Simulation summary

With transition-state theory on r2SCAN+rVV10 (no better than guessing on published processes), we obtain for the initial uptake of HfCl4 after the inhibitor pyridine (100 Pa; a layer with a one-molecule gap in each cell wherever it stays) on clean Cu(111) surface versus an a-SiO2 surface with 4.1 OH groups per nm² (p_precursor = 10 Pa) (remark: this method missed its lab check on sticking probabilities; first steps on ideal surfaces, not a film's selectivity; one patch of a glass that a learned potential made; the limits are for a further step that takes 1 s or no time; the slab has a lower form; this approach missed its lab check on selectivity; uptake on Cu(111) is rough) a lower limit of log10 r_uptake(Cu(111)) − log10 r_uptake(SiO2) at 150 °C of -7.9, a lower limit of log10 r_uptake(Cu(111)) − log10 r_uptake(SiO2) at 250 °C of -9.4, a lower limit of log10 r_uptake(Cu(111)) − log10 r_uptake(SiO2) at 350 °C of -7.1, a maximum log10 ratio of uptake rates, Cu(111) over SiO2, at 150 °C (upper bound) of 0.0, a maximum log10 ratio of uptake rates, Cu(111) over SiO2, at 250 °C (upper bound) of 0.0 and a maximum log10 ratio of uptake rates, Cu(111) over SiO2, at 350 °C (upper bound) of 0.0.